First-principles data

a-Ga₂O₃, Ga atom (bonded to 4 O; to 5 O without the defect; 2.38 Å from the defect) at an O vacancy (charge +2; the missing O was bonded to 3 Ga; nearest metals Ga at 1.9 Å, Ga at 2.4 Å, Ga at 2.7 Å, Ga at 3.0 Å and Ga at 3.2 Å)
functional: r²SCAN
remark: such values missed their lab check; a learned potential made the glass
quadrupole coupling C_Q of ⁷¹Ga: -13.8 MHz
field-gradient asymmetry η: 0.73